First-principles data

formula & symmetry & system & functional & result & measured \\
\hline
PdNiGe$_{2}$ & Pmn2$_{1}$ & - & SevenNet-0 (machine-learned potential) & ΔE$_{f}$ -0.35 eV atom⁻¹ & - \\
PbSnSTe & Pmm2 & +0.5% biaxial strain in the (001) plane & DFT-LDA & largest S–ligand distance in the first coordination shell 3.057 angstrom; strain along the (001) plane normal -0.414 % & - \\
hcp yttrium & - & - & revPBE & D(E) averaged from about 0.2 eV below to about 0.2 eV above E$_{F}$ 1.935 states/eV per atom & - \\
Zr4GeP7 & Pm & - & PET-MAD-S 1.6 (machine-learned potential) & ΔE$_{f}$ -1.03 eV atom⁻¹ & - \\
PtAu & P$\bar{6}$m2 & - & RPBE & B$_{0}$ 179 GPa & - \\
RuAg & P4/mmm & - & PW91 & calculated E$_{gap}$ 0.00 eV & - \\
arsenic triselenide (As$_{2}$Se$_{3}$) & - & 2D form, +2.4% uniaxial strain in its plane, at right angles to a shortest lattice vector, other dimensions held & PBE0@PBE & calculated lowest direct band-gap energy E$_{dir}$ 1.941 eV & - \\
β-silicon nitride & - & +2.4% uniaxial strain along [1-100] & DFT (PBEsol) & calculated E$_{gap}$ 4.10 eV & unstrained Si3N4 (amorphous): band gap 5.0 eV (approximate value) \\